Computed values

| formula | case | functional | remark | result |
|---|---|---|---|---|
| single Rh-for-Zr substitution 1.1 Å under the terminating Si plane of ZrSi₂(021) | lattice parameters c < a < b | r²SCAN+rVV10 on rescaled rev-vdW-DF2 geometries | the same calculation in rev-vdW-DF2 missed its lab check on pure metals | Rh_Zr defect formation energy with chemical potentials from solid Rh and solid Zr 1.13 eV; energy of segregation from the corresponding site 4.6 Å deep to this site (negative if favorable) -1.50 eV |
| Sc in place of one Si atom 2.1 Å below the Sc-terminated ScSi(010) surface | axes c < a < b, Sc relaxes off the site | r²SCAN+rVV10 on rescaled rev-vdW-DF2 geometries | the same calculation in rev-vdW-DF2 missed its lab check on pure metals; a host atom moved far off its site | Sc_Si defect formation energy with chemical potentials from solid Sc and solid Si 2.99 eV |
| Be_W in a-W₂C | avg. over sites | r2SCAN meta-GGA | not checked against measurements; a learned potential made the glass | site-substitution energy against elemental bulk Be and W 0.05 eV |
| single scandium atom substituted into the copper lattice 4.1 Å beneath the (111) face | - | r²SCAN+rVV10 on rescaled rev-vdW-DF2 geometries | the same calculation in rev-vdW-DF2 missed its lab check on pure metals | Sc_Cu defect formation energy with chemical potentials from solid Sc and solid Cu 0.00 eV |
| one gallium atom incorporated on the titanium sublattice of TiSi at 5.1 Å below the Si/Ti-terminated (210) face | lattice constants b < c < a | rev-vdW-DF2 | this method missed its lab check on pure metals | substitutional impurity formation energy (μ_Ga set by gaseous GaH₃ minus 3/2 H₂, μ_Ti by bulk solid Ti) 2.06 eV |
| Ag in place of one Ti atom 4.2 Å below the Si-terminated C49-TiSi2(021) surface | axes a < c < b | r²SCAN+rVV10 on rescaled rev-vdW-DF2 geometries | the same calculation in rev-vdW-DF2 missed its lab check on pure metals; the real surface would probably be partly covered by its own adatoms | Ag_Ti defect formation energy with chemical potentials from solid Ag and solid Ti 4.72 eV; energy of segregation from the corresponding site 4.5 Å deep to this site (negative if favorable) 0.24 eV |
| one tantalum atom incorporated on the cobalt sublattice of CoSi₂ at 3.8 Å below the Co/Si-terminated (110) face | - | rev-vdW-DF2 | this method missed its lab check on pure metals; metastable, as the impurity lies lower away from the site | Ta-on-Co substitutional formation energy E_form with chemical potentials from the elemental solids (Co ferromagnetic) 2.51 eV |
| substitutional V on the W site in amorphous W₃₉Si₂₃N₃₈ | avg. over sites | RPBE on r²SCAN geometries | not checked against measurements; a learned potential made the glass | site-substitution energy against elemental bulk V and W -1.12 eV |